Simulation summary

| Formula | Space group | Functional | Volume [Å³/atom] |
|---|---|---|---|
| Hf<sub>4</sub>CP<sub>3</sub> | Pmmm | MACE-MPA-0 (machine-learned potential) | 16.4 |
| AlInCu<sub>2</sub>O<sub>4</sub> | P-3m1 | RPBE | 12.6 |